Simulation summary

lithium tantalate [No. 63] by PBEsol => relative energy vs. the R3c polymorph 189.0 meV per atom